Task: estimate the r²SCAN result for cubic Lu4MgNi (space group F-43m).
Answer: ΔH_f -0.19 eV atom⁻¹